Calculations on Sr3Ru4Sn13 (space group Pm-3n, No. 223) with r2SCAN meta-GGA yield a modulus of rigidity of 36 GPa and a Young's modulus of 93 GPa.
With r2SCAN+D4, we obtain for ZrPo2 (space group P-3m1) a modulus of rigidity of 16 GPa and a Young's modulus of 39 GPa.
In the lab, BaAl2Si2O8 (celsian, C2/c) shows a Young's modulus of 100 GPa (ceramic). With DFT (PBEsol), we obtain for barium aluminosilicate (space group P4222, No. 93) a modulus of rigidity of 20 GPa and a Young's modulus of 51 GPa.
Calculations on MgHf(BO3)2 (space group R-3) with r2SCAN meta-GGA yield a modulus of rigidity of 87 GPa and a Young's modulus of 218 GPa.
With r2SCAN meta-GGA, we obtain for Gd8Ta7WO32 (space group C2) a modulus of rigidity of 73 GPa and a Young's modulus of 190 GPa.
Calculations on Sc2Mg2Zr2Nb4CuAl9 (space group R-3m, No. 166) with DFT (PBEsol) yield a modulus of rigidity of 74 GPa and a Young's modulus of 183 GPa.
With r2SCAN meta-GGA, we obtain for SiCH2 (space group P3m1, No. 156) a modulus of rigidity of 32 GPa and a Young's modulus of 77 GPa.
With r2SCAN+U+rVV10, we obtain for LiTiV2F15 (space group P21, No. 4) a modulus of rigidity of 16 GPa and a Young's modulus of 39 GPa.
Calculations on Li4Cu(C6H4O3N)4(OH)·3H2O (space group P1, No. 1) with r2SCAN+D4 yield a modulus of rigidity of 8 GPa and a Young's modulus of 22 GPa.
With r2SCAN meta-GGA, we obtain for K3BiS3 (space group P213, No. 198) a modulus of rigidity of 10 GPa and a Young's modulus of 25 GPa.
Calculations on Y6Ge5Te (space group Cmcm) with r2SCAN meta-GGA yield a modulus of rigidity of 48 GPa and a Young's modulus of 119 GPa.
With r2SCAN meta-GGA, we obtain for Ag2Ga2TeS3 (space group C2, No. 5) a modulus of rigidity of 18 GPa and a Young's modulus of 50 GPa.